First-principles data

Calculations on NbAg (P4/mmm, tetragonal) (lattice fixed to that of NbRu) with r²SCAN yield a density of states within about 0.2 eV of the Fermi level of 0.904 states/eV per atom, an elastic constant C11 of 213.9 GPa, an elastic constant C12 of 234.3 GPa, an elastic constant C13 of 315.3 GPa, an elastic constant C33 of 231.5 GPa and an elastic constant C44 of 120.2 GPa.